B₈Hf₅Mg₃ [P6̄m2] by r2SCAN -> formation energy from the elements -0.8 eV per atom
NdNi2SbO6 [P63/m] by r2SCAN+U+rVV10 -> ρ 6.88 g/cm^3, energy above the lowest-energy combination of other phases 42 meV atom⁻¹
FeSn2 [I4/mcm], (312) surface by r2SCAN -> WF 4.2 eV
F₁₂InMo₃ [R3̄] by r2SCAN (remark: the magnetic order is undecided) -> largest site-resolved magnetic moment 1.71 Bohr magnetons, volume magnetization μ0M 0.15 T, energy advantage of parallel spin alignment over the best alternative arrangement -27 meV per magnetic atom
Cu₂GeO₅ [P2₁/m] by r2SCAN -> calculated bandgap energy 0.0 eV
MnPd2Pt2 [C2/m] by r2SCAN -> net magnetic moment μ 0.0 μ_B/atom
Mg3NbO5 [P1] by r2SCAN -> ρ 4.44 g/cm^3, energy above the lowest-energy combination of other phases 49 meV atom⁻¹, E_coh 5.76 eV per atom
Ba₂CrO₆Os [P6₃mc] by r2SCAN -> average volume per atom 13 Å3/atom
LaO₆Pd₂V [P1̄] by r2SCAN -> formation energy from the elements -2.2 eV per atom
Co₃H₃O₈Si [P2/m] by a learned potential, on a structure that the potential relaxed and DFT didn't -> equilibrium volume V0 from ML force field relaxation only (no DFT relaxation) 6.94 Å3/atom, MLIP formation energy (MLIP-relaxed structure, no DFT relaxation) -1.573 eV per atom, machine-learned force field energy above the hull of competing phases (MLFF-optimised geometry, not optimised by DFT) 89 meV atom⁻¹
Mg₂O₃Zn [Cmc2₁] by r2SCAN -> average volume per atom 12 Å3/atom
BiNbO4 [P-1] by r2SCAN -> shear modulus G 49 GPa, E 123 GPa
LiNbO3-type ZnGeO3 [R3c] by AFQMC on cohesion (against r2SCAN) -> AFQMC correction to the cohesive energy 0.01 eV per atom
CdMg₂S₂Se [Cmc2₁] by r2SCAN+rVV10 -> formation energy from the elements -1.3 eV per atom
InSbSe [Pm] by r2SCAN+rVV10 -> ρ 5.23 g/cm^3, energy above the lowest-energy combination of other phases 29 meV atom⁻¹, E_coh 3.12 eV per atom
B24C3O2 [Cm] by HSE06 -> calculated bandgap energy 3.4 eV